{"compound": "Sr2Ca2Au", "space_group": "C2/m, monoclinic", "system": "neutral gold-site vacancy (V(Au)), supercell size: 30 atoms", "method": "r2SCAN-L", "mean density of states in a window of roughly ±0.4 eV centred on EF [states/eV per atom]": 1.113}
{"compound": "Yb2Ni4AsP3", "space_group": "Amm2", "method": "DFT-HSE06", "computed band gap [eV]": 0.00}
{"compound": "orthorhombic CaGeO3 perovskite", "method": "SG4", "computed largest eigenvalue gap in the neighborhood of the Fermi level [eV]": 2.304, "computed energy of the lowest unoccupied state relative to the highest occupied state [eV]": 2.304}
{"compound": "TiMo3", "space_group": "P21/m, monoclinic", "method": "DFT-r2SCAN", "mean density of states in a window of roughly ±0.2 eV centred on EF [states/eV per atom]": 0.621}
{"compound": "Co4P4TeSe3", "space_group": "Pc, monoclinic", "method": "HSEsol", "V/N [A^3/atom]": 14.7}
{"compound": "ordered Ga0.5Al0.5O", "space_group": "R-3m, rhombohedral", "system": "oxygen-site nitrogen (N(O)), 1 in every 14 substituted", "method": "r2SCAN+D4", "computed energy of the lowest unoccupied state relative to the highest occupied state [eV]": 0.000}
{"compound": "ZrTiSe2Te2", "space_group": "Pm, monoclinic", "method": "vdW-DF2", "mean density of states in a window of roughly ±0.4 eV centred on EF [states/eV per atom]": 0.423}
{"compound": "UCoP2(1 0 0) slab", "space_group": "P4/nmm, tetragonal", "system": "5.5 Å slab", "method": "DFT-r2SCAN", "remark": "doubtful: the cell isn't fully relaxed", "surface energy per unit area [J/m²]": 1.68}
{"compound": "Cr2AgS4", "space_group": "I41/amd, tetragonal", "system": "neutral sulfur antisite on the chromium site (S(Cr)), 28-atom cell, μi = μi(pure element)", "method": "SevenNet-0 (machine-learned potential)", "formation enthalpy [eV]": 3.39}
{"compound": "Sc4Ir2In", "space_group": "R-3m, rhombohedral", "system": "neutral indium-site vacancy (V(In)), supercell size: 49 atoms", "method": "DFT-PBEsol", "mean density of states in a window of roughly ±0.4 eV centred on EF [states/eV per atom]": 0.675}
{"compound": "Sn3GeSi2", "space_group": "Cm, monoclinic", "method": "r2SCANh+SOC", "computed largest eigenvalue gap in the neighborhood of the Fermi level [eV]": 0.649, "computed energy of the lowest unoccupied state relative to the highest occupied state [eV]": 0.649}
{"compound": "VMo3Ge5Si3", "space_group": "Pm", "method": "N12", "mean density of states in a window of roughly ±0.4 eV centred on EF [states/eV per atom]": 0.288}
{"compound": "Ag2CdGeSe3Te", "space_group": "Cm, monoclinic", "method": "DFT-PBEsol", "V/N [A^3/atom]": 27.0}
{"compound": "NaZnSb", "space_group": "P4/nmm, tetragonal", "system": "neutral interstitial sodium (Na(i)), biaxially strained by -1.5% in the (001) plane, cell of 24 atoms", "method": "DFT-PBEsol", "maximum host-atom displacement [Å]": 0.389}
{"compound": "Mg4La2PtAg(1 1 0) slab", "space_group": "Amm2, orthorhombic", "system": "9.7 Å slab", "method": "vdW-DF2", "E_vac − EF [eV]": 3.00}
{"compound": "enargite-type Cu3SbS4", "system": "copper-site scandium (Sc(Cu)) (site 2 of 2), 1 in every 12 substituted", "method": "r2SCAN+SOC", "mean density of states in a window of roughly ±0.4 eV centred on EF [states/eV per atom]": 0.303}